C6Cl4S6Fe2 in C2/m, at 2 GPa
functional: DSH
calculated band gap: 4.02 eV

AuCsC2 in P4_2/mmc
functional: BLYP+D3(BJ)
calculated band gap: 2.00 eV